Relaxed structures from a DFT study of the reaction NiCp(NO)* → Ni(cyclo[CCHCHCHCH])(NO)* + H* on Ni/Si-terminated NiSi(111) precovered with 2.6 H per nm²

They can include metastable forms and reference structures, such as a clean host or a free molecule. Learned potentials proposed many of the starting structures, and made any amorphous part.

A slab (H3Ni42Si48), relaxed in rev-vdW-DF2 with the first 51 atoms held:
93
Lattice="12.2077 0 0 -3.6401 9.4845 0 0 0 25" pbc="T T F"
Si 10.925 0.632 6
Si 5.643 3.794 6
Si 0.36 6.955 6
Ni 10.224 2.833 6.214
Ni 4.942 5.995 6.214
Ni -0.341 9.156 6.214
Si 5.426 0.475 6.349
Si 0.144 3.637 6.349
Si 7.069 6.798 6.349
Si 1.746 1.488 6.425
Si 8.671 4.65 6.425
Si 3.389 7.811 6.425
Ni 3.874 2.291 6.56
Ni -1.409 5.453 6.56
Ni 5.516 8.614 6.56
Si 8.455 1.331 6.774
Si 3.172 4.492 6.774
Si -2.11 7.654 6.774
Ni 6.365 2.25 7.511
Ni 1.083 5.412 7.511
Ni 8.008 8.573 7.511
Ni -0.119 1.743 7.78
Ni 6.806 4.905 7.78
Ni 1.523 8.066 7.78
Si 9.998 2.662 8.517
Si 4.716 5.824 8.517
Si -0.567 8.985 8.517
Ni 2.372 1.702 8.731
Ni 9.297 4.863 8.731
Ni 4.015 8.025 8.731
Si 6.102 0.357 8.942
Si 4.499 2.505 8.866
Si 0.82 3.518 8.942
Si -0.783 5.667 8.866
Si 7.745 6.68 8.942
Si 6.142 8.828 8.866
Ni 8.229 1.16 9.077
Ni 2.947 4.321 9.077
Ni -2.336 7.483 9.077
Si 0.603 0.2 9.291
Si 7.528 3.361 9.291
Si 2.246 6.522 9.291
Ni 10.721 1.119 10.028
Ni 5.438 4.28 10.028
Ni 0.156 7.441 10.028
Ni 4.236 0.612 10.296
Ni -1.046 3.773 10.296
Ni 5.879 6.934 10.296
Si 2.147 1.531 11.033
Si 9.072 4.692 11.033
Si 3.789 7.854 11.033
Ni 6.716 0.576 11.244
Ni 8.364 6.884 11.219
Ni 1.412 3.728 11.289
Si 8.868 1.353 11.43
Si 3.569 4.497 11.418
Si -0.122 5.549 11.417
Si -1.709 7.68 11.429
Si 5.168 2.384 11.476
Si 6.813 8.692 11.499
Ni -3.255 9.48 11.546
Ni 7.311 3.171 11.583
Ni 2.031 6.331 11.572
Si 1.352 8.55 11.741
Si -0.338 2.204 11.779
Si 6.617 5.388 11.791
Ni 4.505 6.293 12.528
Ni 9.745 3.151 12.611
Ni -0.815 9.417 12.67
Ni 3.266 2.607 12.844
Ni -1.984 5.797 12.806
Ni 4.926 8.931 12.864
Si 6.53 0.304 13.647
Ni 0.489 5.628 13.606
Si 8.228 6.593 13.633
Ni 5.719 2.524 13.695
Si 1.209 3.389 13.676
Ni 7.42 8.855 13.716
Si 0.924 0.302 13.849
Si 2.605 6.291 13.932
Ni 1.227 8.128 13.891
Si 9.46 1.22 14.022
Ni -0.597 1.923 13.961
Si 7.84 3.254 13.958
Si 4.227 4.374 14.011
Ni 6.413 5.039 13.98
Si -0.955 7.435 14.087
Si 5.876 7.242 14.213
Si 4.157 0.923 14.284
Si -1.173 4.195 14.291
H -1.53 7.651 15.464
H 3.79 0.922 15.744
H -1.585 4.275 15.737
